Calculated properties

Within B3PW91, CuAgZnSiTe4 in I-4 is found to have a mean atomic volume of 28.7 Å³ per atom. Within SOGGA, Ti<sub>5</sub>Te in #12 is found to have a mean atomic volume of 17.0 Å³ per atom.